Mg₂GeTe₄ in #121 was studied in SevenNet-l3i5+D3(BJ) (machine-learned potential) (remark: doubtful: it relaxed to a cell whose proportions differ from the given one's by over 8%), where its formation energy from the elements equals -0.42 eV/atom.
Within PBEsol, ordered Hf₀.₅Zr₀.₂₅Ti₀.₂₅O₂ in #111 (remark: doubtful) is found to have a harmonic mean of the directional hole effective masses of 2.264 m_e.
Within PBEsol+DMFT, Co₂Pt₂Ni₃ in #12 is found to have a maximum PM-phase persistent d-shell moment of 1.168 μB, a largest unscreened (instantaneous) d-shell local moment of 1.747 μB and a QP mass enhancement of 2.369.
Within BLYP+D3(BJ), KB₃S₅ in #1 (remark: doubtful) is found to have a harmonic mean of the directional hole effective masses of 4.544 m_e.